Calculated properties

| formula | symmetry | case | experimental value | method | remark | result |
|---|---|---|---|---|---|---|
| LaAgAl4Ge2 | R-3m | neutral Ge vacancy, 32-atom cell | - | rMS-RPBEl | - | density of states within about 0.4 eV of the Fermi level 0.281 states/eV per atom |
| Mg4Y5Ag | P4/mmm, #123 | Hf-for-Y substitution (Hf_Y) (site 3 of 3), 1 out of 20 | - | r2SCAN | - | substitution energy 1.21 eV |
| Al5P4Sb | Cm, #8 | (010)-oriented surface, slab thickness = 7.9 Å | - | HSE12s | doubtful: it includes the strain energy of another functional's geometry | surface energy 0.86 J/m2 |
| HfW2RuO8 | Cmm2, #35 | Cl-for-O substitution (Cl_O) (site 1 of 4), 1 out of 16 | - | MGGAC | - | density of states within about 0.4 eV of the Fermi level 0.381 states/eV per atom |
| hexagonal InGaO3 | - | Fe-for-Ga substitution (Fe_Ga), 1 out of 6 | undoped InGaO3 (β-Ga2O3 type, C2/m): band gap = 3.3 eV (approximate) | HSE06 | - | calculated widest gap near the Fermi level 2.964 eV; calculated gap between filled and empty levels 2.964 eV; net spin moment of the cell 5 μB; largest spin moment on one atom 4.185 μB |
| NbV4Mn5 | P4/mmm, #123 | (101)-oriented surface, slab thickness = 8.5 Å | - | r2SCAN | - | mean distance to the nearest neighbour 2.351 Å; distance between the film's outermost nuclei 7.602 Å; shortest distance between two atoms 2.212 Å |
| Ag2CO3 | P21/m | Mo substituting for Ag, 1 in 12 | - | WC | doubtful: the moment doesn't fit the electron count, so bands are partly filled on this k-mesh | calculated gap between filled and empty levels 0.000 eV |
| CaPt2Ga2 | P4/nmm, #129 | (100)-oriented surface, slab thickness = 4.1 Å | - | PET-MAD-S 1.6 (machine-learned potential) | - | surface energy 1.02 J/m2 |
| Y6GaAs2Se3 | C2/m, #12 | neutral Ga antisite on the Se site (Ga_Se) (site 1 of 2), 36 atoms per supercell, pure elements as reference | - | PET-OMAD-S (machine-learned potential) | - | defect formation energy 3.12 eV |
| strontium scandate (SrSc2O4) | Fd-3m, #227 | Cd-for-Sc substitution (Cd_Sc), 1 out of 8 | - | LDA | - | calculated widest gap near the Fermi level 3.193 eV |
| YRuPdSi2 | I-4m2, #119 | neutral Y antisite on the Ru site (Y_Ru), 25-atom supercell | - | r2SCAN | - | mean outward shift of the defect site's first shell of neighbours 0.273 Å; largest shift of a host atom 0.279 Å |
| Pt2MgGa2 | Cm, #8 | - | - | r2SCAN | - | calculated band gap 0.00 eV |
| AlB3N4 | P-43m, #215 | neutral missing Al atom (v_Al), 64 atoms per supercell, pure elements as reference | - | LDA | doubtful: it includes the strain energy of another functional's geometry | defect formation energy 7.23 eV |
| PdNiCu2 | R-3m, #166 | - | - | PBEsol | - | density of states within about 0.2 eV of the Fermi level 0.748 states/eV per atom; mean Fermi velocity 4.024 10⁵ m/s; largest spin moment on one atom 0.082 μB |
| MgIn2Ga | I-4m2, #119 | (110)-oriented surface, slab thickness = 6.6 Å | - | r2SCAN | - | mean distance to the nearest neighbour 2.981 Å; distance between the film's outermost nuclei 5.249 Å; shortest distance between two atoms 2.871 Å |
| Cd2SnGeP4 | I-4 | - | - | HSE06 | - | calculated band gap 1.43 eV |
| Zr2TiN2 | C2/m, #12 | (010)-oriented surface, slab thickness = 4.6 Å | - | HISS | doubtful: it includes the strain energy of another functional's geometry | surface energy 1.77 J/m2 |
| Ga4BP5 | R3m | neutral B vacancy, 40-atom cell | - | PBEsol+D3 | doubtful: the moment doesn't fit the electron count, so bands are partly filled on this k-mesh | net spin moment of the cell 0.555 μB; largest spin moment on one atom 0.048 μB |
| VPd11 | Cmmm | (010) surface, 17.4 Å film | - | HSEsol | doubtful: it includes the strain energy of another functional's geometry | surface energy 1.73 J/m2 |
| Co5NiCu10 | Amm2, #38 | - | - | PET-OMat-S (machine-learned potential) | - | bulk modulus 160 GPa |
| Hf4InBi | Cmmm | - | - | PBEsol | - | density of states within about 0.4 eV of the Fermi level 0.697 states/eV per atom |
| Y3ScSb3Te | Amm2, #38 | - | - | r2SCAN | - | mean distance from Y to its 6 nearest neighbours 3.084 Å |
| Ti2AlC MAX phase | P63/mmc | - | - | PBEsol+DMFT | - | largest lasting moment of a d shell in the paramagnet 0.047 μB; largest instantaneous moment of a d shell 1.552 μB |
| Pd12AuSn3 | P4/mmm, #123 | neutral missing Pd atom (v_Pd) (site 3 of 5), 32-atom supercell | - | r2SCAN+SOC | - | density of states within about 0.4 eV of the Fermi level 0.635 states/eV per atom |
| LaRu2GeP | I4mm | neutral Ru vacancy, 25-atom cell | - | r2SCAN+SOC | - | density of states within about 0.4 eV of the Fermi level 0.459 states/eV per atom |
| Pt2Ge | P31m, #157 | Ru-for-Pt substitution (Ru_Pt) (11-fold site), 1 out of 18 | - | BEEF-vdW | doubtful: it includes the strain energy of another functional's geometry | substitution energy 0.90 eV |
| LaIrSn | P31m | - | - | r2SCAN | - | lattice constant a 7.513 Å; lattice constant c 4.244 Å |
| IrGa2 | P-62m, #189 | neutral missing Ga atom (v_Ga) (12-fold site), 27-atom supercell | - | HSE06 | - | density of states within about 0.4 eV of the Fermi level 0.255 states/eV per atom |
| TiTaCu2Ge4 | P4mm, #99 | neutral missing Ge atom (v_Ge) (next to 4 Ge, 2 Ta and 2 Ti), 32-atom supercell | - | r2SCAN | - | mean outward shift of the defect site's first shell of neighbours -0.038 Å; largest shift of a host atom 0.147 Å |
| CaZn2GaAl | I-4m2, #119 | (100)-oriented surface, slab thickness = 8.1 Å | - | r2SCAN+SOC | - | calculated band gap 0.00 eV |
| InGaN2 | - | slab cut parallel to the (100) plane, ~8 Å thick ({11-20} of the parent hexagonal lattice), outermost In replaced by Al | - | LDA | - | electron affinity 4.83 eV |
| Li2MgRuO4 | P2/m | neutral O vacancy (next to 3 Li, 1 Mg and 2 Ru), 32-atom cell | - | r2SCAN | - | net spin moment of the cell 8 μB; largest spin moment on one atom 1.357 μB |